{"compound": "monoclinic HfO2", "space_group": "P21/c", "system": "Ca on Hf's site next to N on O's site, charge +3, on the O site with 3 Hf at 2.04 to 2.14 Å, atom: N with 3 O at 1.40 to 1.46 Å and 3 Hf at 2.61 to 2.69 Å, part of the defect", "method": "HSE06 ΔSCF on r2SCAN geometries", "remark": "such values missed their lab check", "N 1s core-level shift with respect to N_O in the -1 charge state [eV]": 9.45}
{"compound": "ordered Mg0.125Zn0.875Se", "space_group": "F-43m", "system": "tantalum at an interstitial site, chemically ordered alloy", "method": "DD-RSH-CAM", "remark": "a lower state may be missing; this method missed its lab check on levels", "E_ZPL (electron capture, initial charge +3) [eV]": 2.53, "lattice reorganization energy λ (e⁻ capture, initial q = +3) [eV]": 0.26, "average phonon energy ⟨ħω⟩ for electron trapping at a defect of charge +3 [meV]": 27, "lower bound on the HR factor for electron capture at charge +3": 9.6, "classical electron capture barrier for charge state +3 [eV]": 5.06, "emission peak energy for radiative electron capture in charge state +3 [eV]": 2.27}
{"compound": "amorphous Nb2O5", "system": "reaction Nb-O + H2 → Nb-H + H-O of one molecule with one Nb-O bond, at one 1.88 Å bond picked for a low transition state and for a low product, with the attacked Nb bonded to 5 O, and the leaving O to 2 Nb at an angle of 99° to the bond", "method": "rev-vdW-DF2 on r2SCAN+rVV10 geometries", "remark": "not checked against measurements; a learned potential made the glass; the search is unsure in glasses with a metal", "initial-state energy (molecule next to the bond) referenced to the free gas and the bare glass [eV]": 0.58}
{"compound": "α-Al2O3", "system": "germanium–chlorine defect pair (Ge_Al–Cl_O), charge +1, spin 1/2, about C1 symmetry, nucleus: O with 3 Al at 1.86 to 1.98 Å and 1 Ge at 1.95 Å, 1.95 Å from the atom with the most spin", "method": "PBEsol on HSE06 geometries", "remark": "this charge is never the stable one", "isotropic part of the ¹⁷O hyperfine tensor [MHz]": -101, "anisotropic ¹⁷O hyperfine coupling constant b (A∥ = a + 2b) [MHz]": -18.7, "spin-up minus spin-down electron count in the atom's Voronoi cell [electrons]": 0.115}
{"compound": "aqueous ligand exchange [Ti(H2O)6]³⁺ + C3H2O4²⁻ → [Ti(C3H2O4)(H2O)4]⁺ + 2 H2O", "system": "ligand, in any protonation state: malonate", "method": "ωB97M-V/SMD//B3LYP-D4 with 12 explicit outer waters", "remark": "this method missed its lab check; the method's mean absolute error on like measurements is 2.5 log units", "binding constant expressed as log10 K at 25 °C": 10.2, "ΔG° of reaction at 25 °C [kJ/mol]": -58.4}
{"compound": "(110) face of rutile TiO2 without adsorbates", "system": "ligand transfer O* + MoF6 → O-MoF5* + F*, which hands F to a top Ti atom (originally bonded to 5 O), 1.15 nm² surface cell", "method": "r2SCAN+rVV10", "remark": "sensitive to the slab's thickness", "ZPE correction to the transition-state energy (vs. separated reactants) [eV]": 0.03, "zero-point vibrational energy correction to the reaction energy, separated reactants to product [eV]": 0.01}
{"compound": "bare Pt(111)", "system": "surface Pt atom (bonded to 9 Pt, and to C of the adsorbate; 0.2 Å above the adsorbate-free surface's top heavy atom; one of 3 alike) beside the adsorbed product of the step CCTBA → CO* + C11H10Co2O5* (CCTBA dissociates at its Co-C bond), coverage 0.94 per nm²", "method": "r2SCAN on r2SCAN+rVV10 geometries", "remark": "the program warned about the relaxation's electronic state; the product may have lower forms", "initial-state Bader charge of Pt (no core hole) [e]": -0.01, "Bader charge on core-ionised Pt, counting the hole's positive charge [e]": 0.05, "full span of initial-state Pt 4f7/2 XPS shifts within the set of like atoms (highest − lowest) [eV]": 0.08}
{"compound": "Th atom migration along the coincidence-matched Ir(111)/TiN(111) heterointerface with Ti-terminated TiN", "system": "commensurate 16:13 interface supercell, rotated 13.9°, TiN strained 0.8%/0.8%", "method": "r²SCAN", "remark": "this method missed its lab check; an idealized interface", "relative energy of substitutional Th, referenced to the most stable Th state there [eV]": 0.00, "E(Th_Ir + V_Ir pair) − E(most stable Th state there) [eV]": 0.14}
{"compound": "a-In–Ga–Zn–O with cation ratio In:Ga:Zn = 2:3:1", "system": "12 Zn atoms, quenched, defect-free, sample ID 4", "method": "r²SCAN", "remark": "not checked against measurements; a learned potential made the glass", "standard deviation of the initial-state Zn 1s core-level shift across atoms [eV]": 0.33, "most negative initial-state Zn 1s XPS chemical shift from the mean binding energy [eV]": -0.59, "maximum ΔEB(Zn 1s) (initial-state, relative to the atoms' mean) [eV]": 0.51}
{"compound": "a-In–Ga–Zn–O with cation ratio In:Ga:Zn = 3:1:2", "system": "O atom (bonded to 1 In, 1 Ga and 1 Zn; to 2 In, 1 Ga and 1 Zn without the defect; 3.43 Å from the defect) at an O vacancy with one H 4.4 Å away (charge -1; as H on metal; the missing O was bonded to 3 In; the metals nearest to the vacant site are In at 1.5 Å, In at 2.2 Å, Ga at 2.5 Å, In at 2.7 Å and In at 3.5 Å)", "method": "HSE06 on r2SCAN geometries", "remark": "such values missed their lab check; a learned potential made the glass; it may ionize in a larger cell; metals trap two of the electrons, and in HSE06 such forms are almost never as stable as charge +1; includes a lasting rearrangement of the glass", "¹⁷O QCC (C_Q) [MHz]": 5.53}
{"compound": "bare cubic TaN(100), distorted", "system": "surface Ta atom (bonded to 5 N, and to F of the adsorbate; 0.7 Å below the adsorbate-free surface's top heavy atom; one of 3 alike) beside intact adsorbed SiF4, coverage 0.65 per nm²", "method": "PBEsol ΔSCF on r2SCAN+rVV10 geometries", "remark": "its lab check passed, but had no case like this; the thin slab distorts; the surface is metastable, as it has a lower form; partly dissociated, with a bond stretched by over 18%; the slab is probably too thin, so it may be 0.4 eV off; its calibration, in a metal, may not carry over", "Ta 4f7/2 core-level binding energy relative to EF (calibrated against one experimental peak) [eV]": 23.86}
{"compound": "(100)-oriented Cd1 Te1 surface", "space_group": "F-43m", "system": "step-cut slab, t = 19.7 Å, 2D cell 6.55 × 6.55 Å, Cd atom nearest the vacuum", "method": "r²SCAN", "remark": "the clean faces are a reconstruction, which may need heat to form; may depend on the slab's thickness", "QTAIM atomic charge [e]": 0.48, "minimum Cd-Te distance [angstrom]": 2.636}
{"compound": "InAs (F-43m) at a substitutional Sc doping level of 5.6×10²⁰ cm⁻³ (In-site dopant fraction x = 3.12%)", "system": "neutral dopants in a periodic supercell, lattice constants fixed at the undoped r2SCAN+rVV10 values, without SOC", "method": "LAK on r2SCAN geometries", "remark": "the same calculation in HSE06 missed its lab check", "theoretical change in the gap between the host-like VBM and CBM on doping [eV]": 0.156}
{"compound": "a-In–Ga–Zn–O with cation ratio In:Ga:Zn = 1:3:2", "system": "O atom (neighbours Ga at 1.91 Å (which has 4 O), Zn at 1.96 Å (4 O), Zn at 2.11 Å (4 O), In at 2.20 Å (5 O); 2.18 Å from the defect) at an O vacancy (charge +2; the missing O was bonded to 3 Ga and 1 Zn; nearest metals Ga at 2.1 Å, Ga at 2.3 Å, Ga at 2.3 Å, Zn at 2.4 Å and Ga at 3.0 Å), broadening = 1 eV, energy calibrated to expt. ZnO peak", "method": "r2SCAN with half a core hole", "remark": "such values missed their lab check; a learned potential made the glass", "O K-edge absorption onset at a cross section of 0.25 Mb [eV]": 532.05, "O K-edge XAS centroid (528–548 eV) [eV]": 538.91, "position of the 1st of 2 absorption peaks at the O K edge [eV]": 534.6, "absorption peak position E_peak at the O K edge (peak 2 of 2) [eV]": 544.3}
{"compound": "Rh", "space_group": "Fm-3m", "system": "Ru_Rh-O_i pair, supercell: 108 sites, separation: 1.91 Å, shared host neighbors: none, Rh neighbors of O: 3", "method": "PBEsol on rescaled r2SCAN geometries", "remark": "not checked against measurements", "pair binding energy (positive when binding is favorable) [eV]": 0.139}
{"compound": "gas-phase adduct of Al(C2H5)2I with HI preceding protonolysis to Al(C2H5)I2 and C2H6", "system": "total electron spin 0", "method": "ωB97X-D3(BJ)", "r(Al–C) of the scissile bond [angstrom]": 1.95, "Al-C MBO (bond broken on reaction)": 1.06, "r(H–I) of the scissile bond [angstrom]": 1.61, "H-I MBO (bond broken on reaction)": 0.96, "Al–I distance (bond formed in the reaction) [angstrom]": 2.91, "Al-I Mayer bond order (bond formed by the reaction)": 0.34}
{"compound": "a Ge dangling bond (backed by two Si and one Ge) near the interface of SiO2 on relaxed Si0.75Ge0.25(001)", "system": "0.9 Å into the Si0.75Ge0.25 from interface 1, total charge 0, reaction: Ge• + HCl → Ge-Cl + H", "method": "r²SCAN", "remark": "one path at one site in one model; the released atom ends up bonded, not free; an end point may not be fully relaxed; the path dips below its start; not checked against measurements", "initial-state energy relative to the isolated neutral dangling bond and gas-phase HCl [eV]": 0.83}
{"compound": "SF6/hexagonal La2O3(0001) (clean)", "system": "coverage 0.83 per nm², reacted: split into SF4 (on La) and 2 × F (on La), 2 S-F bonds opened", "method": "HSE06-D3//r2SCAN+rVV10", "remark": "not checked against measurements; other products may be lower", "E_ads for reactive adsorption from the gas phase (negative if exothermic) [eV]": -1.36}
{"compound": "quartz-type GeO2", "system": "silicon–aluminum defect pair (Si_Ge–Al_Ge), charge 0, spin 1/2, about C1 symmetry, nucleus: Si with 4 O at 1.60 to 1.63 Å, part of the defect, 3.48 Å from the atom with the most spin", "method": "HSE", "remark": "HSE06, which gave the structure, may spread the hole too far; the isotropic part lacks core polarization", "A_iso(²⁹Si) [MHz]": 1.60, "anisotropic ²⁹Si hyperfine constant b (A∥ = a + 2b) [MHz]": -0.34}
{"compound": "non-crystalline Ga2O3", "system": "Ga atom (bonded to 4 O; to 5 O without the defect; 2.10 Å from the defect) at an O vacancy (charge 0; the missing O was bonded to 3 Ga; nearest metals Ga at 2.1 Å, Ga at 2.1 Å, Ga at 2.3 Å, Ga at 3.0 Å and Ga at 3.2 Å)", "method": "r²SCAN", "remark": "such values missed their lab check; a learned potential made the glass", "⁷¹Ga QCC (C_Q) [MHz]": 16.6, "quadrupolar asymmetry parameter ηQ": 0.25}
{"compound": "OH⁻-mediated Ge–O bond scission in the GeO2 model cluster Ge(OGeH3)(OH)2-OGeH3 in water", "system": "3 added explicit waters, c(etchant) = 1 mol/L, along the associative path", "method": "ωB97M-V/C-PCM//B3LYP-D4", "remark": "this method missed its lab check; the change with temperature is unreliable", "log10 of the reaction rate per bond in 1/s from the Eyring equation at 80 °C with 1 M etchant": 7.2}
{"compound": "a-Ga-Zn-O (cation ratio Ga:Zn = 1:1)", "system": "Zn atom (with a share of the trapped electrons; neighbours O at 1.96, 2.08 and 2.09 Å; nearest metal Zn at 2.39 Å; 1.78 Å from the defect) at an O vacancy holding one H (charge -1; as H on metal; the missing O was bonded to 1 Ga and 3 Zn; nearest metals Zn at 1.7 Å, Ga at 1.7 Å, Zn at 1.8 Å, Zn at 2.1 Å and Zn at 3.7 Å)", "method": "HSE06 ΔSCF on r2SCAN geometries", "remark": "not checked against measurements; a learned potential made the glass; it may ionize in a larger cell; metals trap two of the electrons; without the cell's charged background, about 0.2 eV higher per unit of positive charge", "ΔBE(Zn 2p) relative to the Zn mean in the defect-free film [eV]": -0.81}
{"compound": "Al(C2H5)3 adsorbed on Al-terminated θ-CuAl2(001) precovered with 3.3 (Cp) per nm²", "system": "surface cell area 1.83 nm²", "method": "RPBE//rev-vdW-DF2", "remark": "the same calculation in rev-vdW-DF2 missed its lab check on clean surfaces; the clean surface's cell may differ in width; it binds differently on the clean surface", "shift in adsorption energy vs. the clean surface (positive if weaker) [eV]": 0.22}
{"compound": "MgO(111) bearing 13.1 bridging OH per nm²", "system": "band of the O-H stretch of weakly hydrogen-bonded OH bonded to Hf and three Mg (the higher in wavenumber of 2 such; one mode per cell) at the reacting site after the step O-H* + Hf(NMe2)4 → O-Hf(NMe2)3* + HNMe2, cell area 0.9 nm²", "method": "r2SCAN+rVV10", "remark": "such values missed their lab check in r2SCAN+rVV10; the product may have lower forms", "vibrational frequency in the harmonic approximation [cm⁻¹]": 3767, "harmonic frequency with H replaced by D [cm⁻¹]": 2741}
{"compound": "a-In–Ga–Zn–O with cation ratio In:Ga:Zn = 1:2:1", "system": "O atom (bonded to 1 In, 1 Ga and 1 Zn; 2.72 Å from the defect) at interstitial H (charge -1; as H on metal; nearest metals Ga at 1.6 Å, Zn at 2.2 Å, Zn at 2.6 Å, Ga at 3.1 Å and Ga at 3.2 Å)", "method": "HSE06 on r2SCAN geometries", "remark": "such values missed their lab check; a learned potential made the glass; usually not the lowest form at this charge; includes a lasting rearrangement of the glass", "¹⁷O QCC (C_Q) [MHz]": 5.65}
{"compound": "sellaite (MgF2)", "system": "lead at the magnesium position", "method": "HSE", "most positive stable charge [e]": 2}
{"compound": "gaseous RuH3(SiH3)(PF3)3", "method": "ωB97X-D3(BJ)", "permanent dipole moment [D]": 0.37}
{"compound": "InGaZnO4 in a low-density amorphous state at 5.24 g/cm³", "system": "O atom (bonded to 2 In and 1 Zn; to 1 In and 2 Zn without the defect; 2.77 Å from the defect) at an O vacancy with one H 3.7 Å away (charge -1; as H on metal; the missing O was bonded to 1 In and 2 Zn; the metals nearest to the vacant site are In at 1.7 Å, Zn at 1.8 Å, Zn at 1.9 Å, Zn at 2.5 Å and Zn at 3.2 Å)", "method": "r²SCAN", "remark": "such values missed their lab check; a learned potential made the glass; metals trap two of the electrons, and in HSE06 such forms are almost never as stable as charge +1", "¹⁷O QCC (C_Q) [MHz]": 6.06, "quadrupolar asymmetry parameter ηQ": 0.23}
{"compound": "gas-phase adduct of YCl3 with CH3OH preceding protonolysis to Y(CH3O)Cl2 and HCl", "system": "total electron spin 0", "method": "ωB97X-D3(BJ)", "H–Cl distance (bond formed in the reaction) [angstrom]": 3.23, "H-Cl Mayer bond order (bond formed by the reaction)": 0.00}
{"compound": "HBr on zincblende ZnS(110), H2S coverage one per top Zn with 1/3 dissociative (SH + H)", "system": "molecular adsorption, coverage 0.82 nm⁻²", "method": "HSE06-D3//r2SCAN+rVV10", "remark": "not checked against measurements; at best metastable, as a reacted form is lower in r2SCAN+rVV10", "E_ads (negative for stable adsorption) [eV]": -0.44}
{"compound": "a-In-Ga-O (cation ratio In:Ga = 1:2)", "system": "Ga atom (bonded to 4 O at 1.85 to 1.89 Å), quenched, defect-free, sample ID 5", "method": "r²SCAN", "remark": "such values missed their lab check; a learned potential made the glass", "⁷¹Ga QCC (C_Q) [MHz]": 12.3, "quadrupolar asymmetry parameter ηQ": 0.88}
{"compound": "α-quartz SiO2", "space_group": "P3221", "system": "hydrogen–zirconium defect pair (H_i–Zr_Si), spin state with total moment 1 μB for defect charge 0 and 0 μB for defect charge -1, metastable form of the defect at charge -1", "method": "HSE06 + one-dimensional multiphonon theory", "remark": "one charge is never the lowest (negative U); one vibration describes it poorly; such values missed their lab check badly, and real capture can be far faster", "direct multiphonon electron capture cross-section at 300 K, charge state 0 [cm²]": 1.2e-15, "direct multiphonon electron capture cross-section at 150 K, charge state 0 [cm²]": 2.2e-17, "direct multiphonon electron capture cross-section at 450 K, charge state 0 [cm²]": 4.4e-15, "direct multiphonon electron capture coefficient at 300 K for the defect in charge state 0 [cm³/s]": 2e-08, "activation energy of the electron capture cross-section near 300 K, charge state 0 [eV]": 0.10}